Simulation summary

crystal	case	method	remark	result
gaseous W(NO)	name: nitrosyltungsten	binary-encounter-Bethe (BEB) theory on G0W0 levels//ωB97X-D3(BJ)	not checked against measurements; a ground state's spin is unsure; spin-contaminated	peak total electron-impact ionization cross section 10.7 Å²; electron energy at the peak of the ionization cross section 68 eV
clean TiN(100)	O atom (bonded to C, and to Ti of the surface) of intact adsorbed COS, θ = 0.86 nm⁻²	r²SCAN ΔSCF on r²SCAN+rVV10 geometries	not checked against measurements	core-level O 1s binding-energy shift (relative to O bonded to C in gaseous COS, after adding the adsorbate-free surface's work function) -6.41 eV; initial-state part of the O 1s shift (relative to O bonded to C in gaseous COS, after adding the adsorbate-free surface's work function) -2.94 eV; final-state (screening) part of the O 1s shift (relative to O bonded to C in gaseous COS, after adding the adsorbate-free surface's work function) -3.47 eV
intermediate in the aqueous cleavage of the Hf-O bond of Hf(OH)3-OY(OH)2(H2O) (a cluster model of doped or mixed HfO2) by F⁻	3 further explicit waters, etchant at 1 mol/L, a path on which the metal first binds the new group; at this point: with the bond whole and a new group other than water on the metal	B3LYP-D4/C-PCM	-	angle between the new bond and the bond to the leaving group 96 degrees
gaseous HfCl3(NHtBu)	name: (tert-butylamido)trichlorohafnium	G0W0@ωB97X-D3(BJ)//ωB97X-D3(BJ)	not checked against measurements	binding energy of occupied level 7 (counted from the highest, with levels of like energy grouped) 12.9 eV; binding energy of occupied level 8 (counted from the highest, with levels of like energy grouped) 13.0 eV; binding energy of occupied level 9 (counted from the highest, with levels of like energy grouped) 13.6 eV; binding energy of occupied level 10 (counted from the highest, with levels of like energy grouped) 13.8 eV; binding energy of occupied level 11 (counted from the highest, with levels of like energy grouped) 14.3 eV; binding energy of occupied level 12 (counted from the highest, with levels of like energy grouped) 14.7 eV
RuH<sub>2</sub>(PF<sub>3</sub>)<sub>4</sub>* → RuH<sub>2</sub>(PF<sub>3</sub>)<sub>3</sub>* + PF<sub>3</sub>* on RuAl(100) with Al termination and a CH<sub>3</sub>CH(CH<sub>2</sub>)CH<sub>3</sub> precoverage of 1.9 per nm²	1.61 nm² surface supercell	RPBE//rev-vdW-DF2	an adsorbed state may be short-lived; further bonds break past the saddle; the reactant is unbound in this method, so this means little	activation barrier from the adsorbed reactant 0.93 eV
a-InGaZnO (In:Ga:Zn = 2:3:1)	In atom (with a share of the trapped electrons; neighbours O at 2.09, 2.24 and 2.26 Å; nearest metal Zn at 2.54 Å; 1.81 Å from the defect) at an O vacancy (charge 0; the missing O was bonded to 2 In, 1 Ga and 1 Zn; nearest metals Zn at 1.4 Å, In at 1.8 Å, In at 2.3 Å, Ga at 2.7 Å and Ga at 3.8 Å)	LAK on r²SCAN geometries	such values missed their lab check, which had only other elements; a learned potential made the glass	quadrupole coupling C_Q of ¹¹⁵In -434 MHz; field-gradient asymmetry η 0.50
fluorinated anatase TiO2(101), with 5.2 terminal F and 5.2 bridging F per nm²	Cl atom (bonded to Hf; one of 4 alike) of intact adsorbed HfCl4, coverage 0.86 per nm²	HSE06 ΔSCF on r²SCAN+rVV10 geometries	not checked against measurements	core-level Cl 2p3/2 binding-energy shift (relative to Cl bonded to Hf in gaseous HfCl4) -1.64 eV
H interstitial near where Al<sub>2</sub>SiO<sub>5</sub> meets the (0001) face of GaN	defect 1.8 Å deep in GaN from interface 1, gallium face (0001) in contact with Al<sub>2</sub>SiO<sub>5</sub>, attached to 1 N when its charge is +1 and 1 Ga when it is -1	TASK	one site in one model; a metastable level in HSE06; the H stays a proton, with its electrons on the stack's own atoms; its depth differs with its charge; the same calculation in HSE06 missed its lab check	transition level above valence band of GaN (0/-1) 1.47 eV